Relaxed structures from a DFT study of the reaction Co(C5H5)(CO)* → Co(C5H5)* + CO* (further dissociation; following CoCp(CO)2 → Co(C5H5)(CO)* + CO*; the grafted Co is bonded to four Ta of the surface) on bare Ta(110)

They can include metastable forms and reference structures, such as a clean host or a free molecule. Learned potentials proposed many of the starting structures, and made any amorphous part.

A slab (C7CoH5O2Ta64), relaxed in r2SCAN+rVV10 with the first 32 atoms held:
79
Lattice="11.4097 0 0 -3.8032 10.7572 0 0 0 25" pbc="T T F"
Ta 0.951 1.345 6
Ta 3.803 1.345 6
Ta 6.656 1.345 6
Ta 9.508 1.345 6
Ta 0 4.034 6
Ta 2.852 4.034 6
Ta 5.705 4.034 6
Ta 8.557 4.034 6
Ta -0.951 6.723 6
Ta 1.902 6.723 6
Ta 4.754 6.723 6
Ta 7.606 6.723 6
Ta -1.902 9.412 6
Ta 0.951 9.412 6
Ta 3.803 9.412 6
Ta 6.656 9.412 6
Ta 0 0 8.329
Ta 2.852 0 8.329
Ta 5.705 0 8.329
Ta 8.557 0 8.329
Ta -0.951 2.689 8.329
Ta 1.902 2.689 8.329
Ta 4.754 2.689 8.329
Ta 7.606 2.689 8.329
Ta -1.902 5.379 8.329
Ta 0.951 5.379 8.329
Ta 3.803 5.379 8.329
Ta 6.656 5.379 8.329
Ta -2.852 8.068 8.329
Ta 0 8.068 8.329
Ta 2.852 8.068 8.329
Ta 5.705 8.068 8.329
Ta 0.948 1.344 10.625
Ta 3.803 1.32 10.623
Ta 6.662 1.366 10.601
Ta 9.491 1.379 10.633
Ta -0.05 4.036 10.61
Ta 2.783 3.96 10.552
Ta 8.531 4.073 10.646
Ta -0.942 6.734 10.646
Ta -1.875 9.425 10.641
Ta 0.978 9.381 10.647
Ta 6.693 9.48 10.606
Ta 5.67 4.025 10.667
Ta 1.906 6.689 10.708
Ta 7.598 6.774 10.674
Ta 3.834 9.431 10.693
Ta 4.741 6.723 10.778
Ta 2.863 0.012 12.929
Ta 0.046 0.098 12.91
Ta 5.713 0.063 12.895
Ta 1.826 2.636 12.9
Ta 4.722 2.591 12.895
Ta 7.582 2.74 12.869
Ta 10.384 2.742 12.884
Ta 3.613 4.978 12.913
Ta 0.797 5.33 12.912
Ta -1.888 5.414 12.908
Ta 6.613 5.449 12.89
Ta -2.783 8.12 12.878
Ta 8.508 0.14 13.019
Ta 2.96 7.949 13.046
Ta 0.071 8.066 12.981
Ta 5.878 8.426 12.997
C 4.884 6.665 13.506
C 1.7 9.111 14.241
O 3.731 6.448 14.333
O 0.481 9.771 14.351
Co 3.401 9.652 14.886
H 9.312 0.668 15.732
H 5.915 8.763 15.959
C 4.769 10.695 16.033
C 4.989 9.281 16.17
C 7.257 0.226 16.509
H 6.795 1.201 16.535
C 3.802 8.706 16.694
H 3.632 7.655 16.867
C 2.86 9.758 16.9
H 1.848 9.635 17.256

A slab (C7CoH5O2Ta64), relaxed in r2SCAN+rVV10 with the first 32 atoms held:
79
Lattice="11.4097 0 0 -3.8032 10.7572 0 0 0 25" pbc="T T F"
Ta 0.951 1.345 6
Ta 3.803 1.345 6
Ta 6.656 1.345 6
Ta 9.508 1.345 6
Ta 0 4.034 6
Ta 2.852 4.034 6
Ta 5.705 4.034 6
Ta 8.557 4.034 6
Ta -0.951 6.723 6
Ta 1.902 6.723 6
Ta 4.754 6.723 6
Ta 7.606 6.723 6
Ta -1.902 9.412 6
Ta 0.951 9.412 6
Ta 3.803 9.412 6
Ta 6.656 9.412 6
Ta 0 0 8.329
Ta 2.852 0 8.329
Ta 5.705 0 8.329
Ta 8.557 0 8.329
Ta -0.951 2.689 8.329
Ta 1.902 2.689 8.329
Ta 4.754 2.689 8.329
Ta 7.606 2.689 8.329
Ta -1.902 5.379 8.329
Ta 0.951 5.379 8.329
Ta 3.803 5.379 8.329
Ta 6.656 5.379 8.329
Ta -2.852 8.068 8.329
Ta 0 8.068 8.329
Ta 2.852 8.068 8.329
Ta 5.705 8.068 8.329
Ta 0.948 1.349 10.626
Ta 3.8 1.332 10.642
Ta 6.648 1.337 10.635
Ta 9.492 1.379 10.613
Ta -0.049 4.04 10.626
Ta 2.808 3.999 10.637
Ta 5.647 3.996 10.627
Ta 8.51 4.036 10.649
Ta -0.973 6.715 10.611
Ta -1.876 9.423 10.628
Ta 0.991 9.399 10.641
Ta 6.704 9.479 10.573
Ta 1.911 6.694 10.702
Ta 7.609 6.746 10.687
Ta 3.848 9.436 10.652
Ta 4.798 6.71 10.819
Ta 0.011 0.1 12.909
Ta 8.545 0.128 12.931
Ta 1.844 2.622 12.895
Ta 4.744 2.639 12.882
Ta 7.598 2.65 12.917
Ta 10.384 2.74 12.896
Ta 6.507 5.308 12.934
Ta 9.442 5.375 12.859
Ta -0.032 8.03 12.918
Ta -2.746 8.14 12.878
Ta 3.043 8.077 12.944
Ta -0.929 10.74 12.934
Ta 0.77 5.37 13.001
Ta 5.976 8.431 12.978
Ta 1.922 10.707 12.967
Ta 3.438 5.088 13.166
C 4.747 6.706 13.226
O 5.846 6.783 14.244
C 1.543 8.803 14.208
O 0.503 9.708 14.365
Co 1.753 7.015 14.826
H 3.458 4.75 15.585
H 0.773 4.474 15.761
C 2.753 5.544 15.857
C 1.326 5.371 16.006
C 3.093 6.821 16.397
H 4.081 7.253 16.419
C 0.807 6.535 16.637
H -0.23 6.717 16.869
C 1.89 7.425 16.865
H 1.812 8.418 17.281

A slab (C7CoH5O2Ta64), relaxed in r2SCAN+rVV10 with the first 32 atoms held:
79
Lattice="11.4097 0 0 -3.8032 10.7572 0 0 0 25" pbc="T T F"
Ta 0.951 1.345 6
Ta 3.803 1.345 6
Ta 6.656 1.345 6
Ta 9.508 1.345 6
Ta 0 4.034 6
Ta 2.852 4.034 6
Ta 5.705 4.034 6
Ta 8.557 4.034 6
Ta -0.951 6.723 6
Ta 1.902 6.723 6
Ta 4.754 6.723 6
Ta 7.606 6.723 6
Ta -1.902 9.412 6
Ta 0.951 9.412 6
Ta 3.803 9.412 6
Ta 6.656 9.412 6
Ta 0 0 8.329
Ta 2.852 0 8.329
Ta 5.705 0 8.329
Ta 8.557 0 8.329
Ta -0.951 2.689 8.329
Ta 1.902 2.689 8.329
Ta 4.754 2.689 8.329
Ta 7.606 2.689 8.329
Ta -1.902 5.379 8.329
Ta 0.951 5.379 8.329
Ta 3.803 5.379 8.329
Ta 6.656 5.379 8.329
Ta -2.852 8.068 8.329
Ta 0 8.068 8.329
Ta 2.852 8.068 8.329
Ta 5.705 8.068 8.329
Ta 0.947 1.349 10.624
Ta 3.799 1.332 10.642
Ta 6.647 1.337 10.634
Ta 9.491 1.379 10.612
Ta -0.049 4.04 10.626
Ta 2.807 4 10.639
Ta 5.647 3.996 10.627
Ta 8.509 4.036 10.65
Ta -0.973 6.716 10.611
Ta -1.877 9.424 10.628
Ta 0.99 9.399 10.641
Ta 6.704 9.478 10.574
Ta 1.911 6.694 10.701
Ta 7.608 6.746 10.686
Ta 3.847 9.436 10.652
Ta 4.797 6.71 10.819
Ta 0.01 0.1 12.909
Ta 8.543 0.128 12.931
Ta 1.843 2.621 12.895
Ta 4.743 2.639 12.882
Ta 7.595 2.65 12.917
Ta 10.383 2.74 12.896
Ta 6.508 5.31 12.932
Ta 9.443 5.376 12.859
Ta -0.034 8.03 12.919
Ta -2.749 8.142 12.876
Ta 3.041 8.079 12.942
Ta -0.93 10.738 12.935
Ta 0.77 5.37 12.997
Ta 5.975 8.431 12.978
Ta 1.919 10.707 12.969
Ta 3.436 5.085 13.177
C 4.744 6.705 13.215
O 5.836 6.782 14.243
C 1.54 8.8 14.21
O 0.502 9.707 14.367
Co 1.757 7.014 14.825
H 3.456 4.74 15.585
H 0.771 4.477 15.766
C 2.756 5.541 15.853
C 1.329 5.372 16.01
C 3.102 6.817 16.391
H 4.092 7.247 16.408
C 0.816 6.537 16.641
H -0.219 6.724 16.878
C 1.903 7.425 16.863
H 1.829 8.419 17.277

A slab (C7CoH5O2Ta64), relaxed in r2SCAN+rVV10 with the first 32 atoms held:
79
Lattice="11.4097 0 0 -3.8032 10.7572 0 0 0 25" pbc="T T F"
Ta 0.951 1.345 6
Ta 3.803 1.345 6
Ta 6.656 1.345 6
Ta 9.508 1.345 6
Ta 0 4.034 6
Ta 2.852 4.034 6
Ta 5.705 4.034 6
Ta 8.557 4.034 6
Ta -0.951 6.723 6
Ta 1.902 6.723 6
Ta 4.754 6.723 6
Ta 7.606 6.723 6
Ta -1.902 9.412 6
Ta 0.951 9.412 6
Ta 3.803 9.412 6
Ta 6.656 9.412 6
Ta 0 0 8.329
Ta 2.852 0 8.329
Ta 5.705 0 8.329
Ta 8.557 0 8.329
Ta -0.951 2.689 8.329
Ta 1.902 2.689 8.329
Ta 4.754 2.689 8.329
Ta 7.606 2.689 8.329
Ta -1.902 5.379 8.329
Ta 0.951 5.379 8.329
Ta 3.803 5.379 8.329
Ta 6.656 5.379 8.329
Ta -2.852 8.068 8.329
Ta 0 8.068 8.329
Ta 2.852 8.068 8.329
Ta 5.705 8.068 8.329
Ta 0.944 1.336 10.598
Ta 9.504 1.35 10.621
Ta 2.857 4.033 10.646
Ta 8.546 4.029 10.645
Ta 1.889 6.71 10.637
Ta 4.743 6.719 10.646
Ta -1.888 9.411 10.628
Ta 0.952 9.415 10.649
Ta 3.807 9.417 10.646
Ta 6.674 9.436 10.619
Ta 3.816 1.339 10.666
Ta 6.649 1.353 10.677
Ta -0.005 4.031 10.665
Ta 5.71 4.039 10.677
Ta -0.95 6.719 10.669
Ta 7.618 6.722 10.658
Ta 0.054 0.019 12.875
Ta 5.703 0.003 12.943
Ta 1.848 2.644 12.889
Ta 4.77 2.664 12.942
Ta 7.593 2.716 12.914
Ta 10.391 2.674 12.869
Ta 6.702 5.349 12.944
Ta 9.454 5.357 12.915
Ta 2.791 8.048 12.922
Ta -2.751 8.06 12.891
Ta -0.057 8.144 12.909
Ta 5.858 8.097 12.864
Ta -0.934 10.74 12.895
Ta 4.796 10.734 12.939
Ta 0.901 5.432 13.01
Ta 3.831 5.437 13.056
C 2.215 4.396 14.132
C 4.404 8.875 14.16
O 3.304 3.593 14.322
O 3.342 9.75 14.337
Co 4.696 7.131 14.848
H 4.791 4.457 15.948
C 4.782 5.512 16.163
H 6.967 6.035 16.168
C 5.942 6.341 16.314
H 2.609 5.958 16.444
C 3.632 6.297 16.477
C 5.502 7.63 16.702
C 4.074 7.602 16.794
H 6.129 8.496 16.849
H 3.443 8.444 17.033

A slab (C7CoH5O2Ta64), relaxed in r2SCAN+rVV10 with the first 32 atoms held:
79
Lattice="11.4097 0 0 -3.8032 10.7572 0 0 0 25" pbc="T T F"
Ta 0.951 1.345 6
Ta 3.803 1.345 6
Ta 6.656 1.345 6
Ta 9.508 1.345 6
Ta 0 4.034 6
Ta 2.852 4.034 6
Ta 5.705 4.034 6
Ta 8.557 4.034 6
Ta -0.951 6.723 6
Ta 1.902 6.723 6
Ta 4.754 6.723 6
Ta 7.606 6.723 6
Ta -1.902 9.412 6
Ta 0.951 9.412 6
Ta 3.803 9.412 6
Ta 6.656 9.412 6
Ta 0 0 8.329
Ta 2.852 0 8.329
Ta 5.705 0 8.329
Ta 8.557 0 8.329
Ta -0.951 2.689 8.329
Ta 1.902 2.689 8.329
Ta 4.754 2.689 8.329
Ta 7.606 2.689 8.329
Ta -1.902 5.379 8.329
Ta 0.951 5.379 8.329
Ta 3.803 5.379 8.329
Ta 6.656 5.379 8.329
Ta -2.852 8.068 8.329
Ta 0 8.068 8.329
Ta 2.852 8.068 8.329
Ta 5.705 8.068 8.329
Ta 0.981 1.328 10.57
Ta 9.55 1.427 10.562
Ta -0.013 4.024 10.64
Ta 2.86 3.981 10.62
Ta 8.53 4.077 10.648
Ta 1.869 6.656 10.605
Ta -1.891 9.392 10.627
Ta 0.959 9.358 10.643
Ta 3.844 1.3 10.657
Ta 6.675 1.36 10.691
Ta 5.71 4.022 10.681
Ta -0.973 6.713 10.651
Ta 4.72 6.74 10.651
Ta 7.574 6.748 10.659
Ta 6.668 9.462 10.66
Ta 3.796 9.458 10.788
Ta 0.208 0.036 12.902
Ta 1.891 2.592 12.881
Ta 4.773 2.594 12.937
Ta -0.938 2.73 12.905
Ta 7.594 2.802 12.905
Ta 9.451 5.409 12.938
Ta -2.841 8.035 12.882
Ta -0.115 8.088 12.92
Ta 5.622 8.164 12.914
Ta -0.901 10.703 12.916
Ta 1.955 10.658 12.943
Ta 8.897 0.364 12.975
Ta 0.847 5.346 13.05
Ta 3.809 5.278 12.981
Ta 6.675 5.383 13.014
Ta 2.659 7.756 12.964
C 3.84 9.431 13.285
C 2.209 4.34 14.151
O 3.297 3.528 14.332
O 3.581 10.544 14.251
Co 5.03 6.574 14.596
H 7.117 5.464 16.181
C 6.188 6.016 16.213
C 6.055 7.444 16.215
H 6.863 8.157 16.153
C 4.675 7.752 16.337
H 4.247 8.743 16.335
H 4.646 4.406 16.418
C 4.883 5.458 16.375
C 3.953 6.526 16.432
H 2.881 6.425 16.517

A slab (C7CoH5O2Ta64), relaxed in r2SCAN+rVV10 with the first 32 atoms held:
79
Lattice="11.4097 0 0 -3.8032 10.7572 0 0 0 25" pbc="T T F"
Ta 0.951 1.345 6
Ta 3.803 1.345 6
Ta 6.656 1.345 6
Ta 9.508 1.345 6
Ta 0 4.034 6
Ta 2.852 4.034 6
Ta 5.705 4.034 6
Ta 8.557 4.034 6
Ta -0.951 6.723 6
Ta 1.902 6.723 6
Ta 4.754 6.723 6
Ta 7.606 6.723 6
Ta -1.902 9.412 6
Ta 0.951 9.412 6
Ta 3.803 9.412 6
Ta 6.656 9.412 6
Ta 0 0 8.329
Ta 2.852 0 8.329
Ta 5.705 0 8.329
Ta 8.557 0 8.329
Ta -0.951 2.689 8.329
Ta 1.902 2.689 8.329
Ta 4.754 2.689 8.329
Ta 7.606 2.689 8.329
Ta -1.902 5.379 8.329
Ta 0.951 5.379 8.329
Ta 3.803 5.379 8.329
Ta 6.656 5.379 8.329
Ta -2.852 8.068 8.329
Ta 0 8.068 8.329
Ta 2.852 8.068 8.329
Ta 5.705 8.068 8.329
Ta 0.981 1.328 10.57
Ta 9.55 1.428 10.561
Ta -0.012 4.025 10.64
Ta 2.861 3.981 10.621
Ta 8.53 4.077 10.648
Ta 1.869 6.655 10.606
Ta -1.891 9.391 10.628
Ta 0.958 9.357 10.644
Ta 3.844 1.299 10.657
Ta 6.675 1.36 10.691
Ta 5.71 4.022 10.681
Ta -0.973 6.712 10.651
Ta 4.72 6.74 10.652
Ta 7.574 6.748 10.659
Ta 6.668 9.462 10.659
Ta 3.796 9.458 10.787
Ta 0.207 0.035 12.904
Ta 1.89 2.59 12.88
Ta 4.774 2.593 12.937
Ta -0.937 2.73 12.905
Ta 7.595 2.8 12.904
Ta 9.45 5.407 12.94
Ta -2.841 8.033 12.882
Ta -0.116 8.086 12.92
Ta 5.624 8.167 12.91
Ta -0.9 10.701 12.916
Ta 1.956 10.657 12.943
Ta 8.897 0.363 12.971
Ta 3.81 5.277 12.986
Ta 6.673 5.379 13.012
Ta 2.658 7.755 12.965
Ta 0.847 5.345 13.052
C 3.84 9.429 13.285
C 2.21 4.337 14.152
O 3.298 3.523 14.329
O 3.584 10.541 14.25
Co 5.033 6.579 14.595
H 7.21 7.683 16.141
C 6.239 7.216 16.212
H 4.839 8.956 16.241
H 6.741 5.031 16.276
C 5.99 5.808 16.266
C 4.99 7.887 16.276
C 4.581 5.62 16.405
C 3.968 6.901 16.398
H 4.072 4.673 16.488
H 2.907 7.09 16.463

A slab (C7CoH5O2Ta64), relaxed in r2SCAN+rVV10 with the first 32 atoms held:
79
Lattice="11.4097 0 0 -3.8032 10.7572 0 0 0 25" pbc="T T F"
Ta 0.951 1.345 6
Ta 3.803 1.345 6
Ta 6.656 1.345 6
Ta 9.508 1.345 6
Ta 0 4.034 6
Ta 2.852 4.034 6
Ta 5.705 4.034 6
Ta 8.557 4.034 6
Ta -0.951 6.723 6
Ta 1.902 6.723 6
Ta 4.754 6.723 6
Ta 7.606 6.723 6
Ta -1.902 9.412 6
Ta 0.951 9.412 6
Ta 3.803 9.412 6
Ta 6.656 9.412 6
Ta 0 0 8.329
Ta 2.852 0 8.329
Ta 5.705 0 8.329
Ta 8.557 0 8.329
Ta -0.951 2.689 8.329
Ta 1.902 2.689 8.329
Ta 4.754 2.689 8.329
Ta 7.606 2.689 8.329
Ta -1.902 5.379 8.329
Ta 0.951 5.379 8.329
Ta 3.803 5.379 8.329
Ta 6.656 5.379 8.329
Ta -2.852 8.068 8.329
Ta 0 8.068 8.329
Ta 2.852 8.068 8.329
Ta 5.705 8.068 8.329
Ta 9.514 1.344 10.621
Ta 0.943 1.355 10.604
Ta 2.85 4.033 10.64
Ta 5.707 4.03 10.636
Ta 8.562 4.031 10.644
Ta 1.895 6.718 10.64
Ta 4.758 6.734 10.64
Ta 7.608 6.718 10.636
Ta -1.901 9.422 10.632
Ta 0.95 9.42 10.642
Ta 3.811 1.343 10.66
Ta 6.654 1.342 10.661
Ta -0.011 4.047 10.679
Ta -0.955 6.721 10.678
Ta 3.801 9.412 10.655
Ta 6.651 9.404 10.699
Ta 5.687 0.019 12.933
Ta 8.591 0.006 12.928
Ta 0.051 0.085 12.867
Ta 1.864 2.667 12.915
Ta 4.769 2.682 12.934
Ta 7.615 2.659 12.867
Ta 10.418 2.674 12.888
Ta 6.676 5.285 12.899
Ta 3.802 5.392 12.899
Ta -2.812 8.11 12.89
Ta -0.021 8.14 12.871
Ta 2.795 8.071 12.935
Ta -0.935 10.75 12.888
Ta 0.916 5.426 13.024
Ta 9.442 5.389 12.991
Ta 5.72 7.98 13.106
C 2.265 4.447 14.164
C 4.366 8.994 14.198
O 3.365 3.663 14.318
O 3.279 9.799 14.337
Co 7.644 6.71 14.582
H -1.839 5.294 16.154
C 8.696 5.93 16.209
H 7.008 4.462 16.275
C 7.341 5.488 16.286
C 8.702 7.355 16.295
H -1.832 7.987 16.289
H 5.437 6.646 16.444
C 6.513 6.639 16.382
C 7.353 7.791 16.388
H 7.017 8.814 16.454

A slab (C7CoH5O2Ta64), relaxed in r2SCAN+rVV10 with the first 32 atoms held:
79
Lattice="11.4097 0 0 -3.8032 10.7572 0 0 0 25" pbc="T T F"
Ta 0.951 1.345 6
Ta 3.803 1.345 6
Ta 6.656 1.345 6
Ta 9.508 1.345 6
Ta 0 4.034 6
Ta 2.852 4.034 6
Ta 5.705 4.034 6
Ta 8.557 4.034 6
Ta -0.951 6.723 6
Ta 1.902 6.723 6
Ta 4.754 6.723 6
Ta 7.606 6.723 6
Ta -1.902 9.412 6
Ta 0.951 9.412 6
Ta 3.803 9.412 6
Ta 6.656 9.412 6
Ta 0 0 8.329
Ta 2.852 0 8.329
Ta 5.705 0 8.329
Ta 8.557 0 8.329
Ta -0.951 2.689 8.329
Ta 1.902 2.689 8.329
Ta 4.754 2.689 8.329
Ta 7.606 2.689 8.329
Ta -1.902 5.379 8.329
Ta 0.951 5.379 8.329
Ta 3.803 5.379 8.329
Ta 6.656 5.379 8.329
Ta -2.852 8.068 8.329
Ta 0 8.068 8.329
Ta 2.852 8.068 8.329
Ta 5.705 8.068 8.329
Ta 9.513 1.345 10.621
Ta 0.942 1.356 10.603
Ta 2.85 4.034 10.639
Ta 5.706 4.03 10.635
Ta 8.561 4.031 10.645
Ta 1.895 6.718 10.64
Ta 4.758 6.735 10.639
Ta 7.609 6.718 10.636
Ta -1.902 9.423 10.632
Ta 0.95 9.42 10.642
Ta 3.81 1.342 10.659
Ta 6.653 1.342 10.661
Ta -0.011 4.048 10.68
Ta -0.955 6.723 10.678
Ta 3.8 9.412 10.655
Ta 6.65 9.404 10.699
Ta 5.686 0.019 12.934
Ta 8.59 0.008 12.928
Ta 0.05 0.086 12.865
Ta 1.863 2.668 12.914
Ta 4.767 2.682 12.933
Ta 7.613 2.66 12.867
Ta 10.416 2.676 12.888
Ta 6.676 5.286 12.899
Ta 3.802 5.393 12.898
Ta -2.814 8.112 12.889
Ta -0.023 8.14 12.873
Ta 2.794 8.072 12.937
Ta -0.935 10.752 12.888
Ta 0.914 5.427 13.025
Ta 9.441 5.391 12.986
Ta 5.718 7.98 13.106
C 2.265 4.448 14.162
C 4.364 8.995 14.199
O 3.363 3.663 14.316
O 3.278 9.8 14.339
Co 7.639 6.716 14.583
H 9.529 5.27 16.171
C 8.671 5.927 16.22
H 6.947 4.501 16.289
C 7.305 5.519 16.293
C 8.713 7.351 16.294
H -1.807 7.961 16.285
H 5.43 6.725 16.437
C 6.506 6.691 16.377
C 7.375 7.821 16.379
H 7.064 8.853 16.437
